At the DFT-r2SCAN level, the barium bismuth oxide BaBiO$_{3}$ in Imma shows a ⟨V$_{Bader}$⟩(Ba) of 24.0 Å3, a ⟨V$_{Bader}$⟩(Bi) of 14.5 Å3 and a ⟨V$_{Bader}$⟩(O) of 14.8 Å3.
At the r2SCAN+U level, MgCrP$_{2}$O$_{7}$ in P$\bar{1}$ shows an elastic tensor component C$_{44}$ of 34.2 GPa, an elastic tensor component C$_{55}$ of 25.2 GPa, an elastic tensor component C$_{66}$ of 57.2 GPa, an elastic tensor component C$_{14}$ of 6.9 GPa, an elastic tensor component C$_{15}$ of -15.6 GPa and an elastic tensor component C$_{16}$ of -3.1 GPa.
According to DFT-r2SCAN, Ac2O2(CN2) in P-3m1 has an electron effective mass m* of 0.55 m_e.
According to DFT-r2SCAN, BaSc$_{3}$(BO$_{3}$)$_{4}$ in R32 has a mean Bader charge on barium atoms of 1.64 e, a mean Bader charge on scandium atoms of 2.18 e, a mean Bader charge on boron atoms of 2.42 e and a mean Bader charge on oxygen atoms of -1.49 e.
According to DFT-r2SCAN, Fe2Sb3 in R-3c has an elastic tensor component C$_{11}$ of 115 GPa, an elastic tensor component C$_{12}$ of 39.7 GPa, an elastic tensor component C$_{13}$ of 48.8 GPa, an elastic tensor component C$_{33}$ of 117 GPa, an elastic tensor component C$_{44}$ of 63.8 GPa and an elastic tensor component C$_{14}$ of -7.2 GPa.
According to DFT-r2SCAN, intermetallic Ti$_{3}$RuPd$_{2}$ in P4/mmm has a volume scaling exponent of the magnetic moment of 1.84 and a bulk modulus of 175 GPa.
According to DFT-r2SCAN, intermetallic AgZn$_{5}$Al in C2/c has an optical absorption per unit volume of a small spherical particle in water between 400 and 700 nm of 6.8 μm²/μm³ and an optical absorption per unit volume of a small spherical particle in water between 700 and 1350 nm of 2.8 μm²/μm³.
At the DFT-r2SCAN level, Cs$_{2}$Ga$_{2}$O(BO$_{3}$)$_{2}$ in P2$_{1}$/c shows a compression modulus of 35 GPa.